First-principles data

## MgSnHfN (#63), keeping the HfSnZnN lattice
HISS results
calculated band-gap energy: 0.0 eV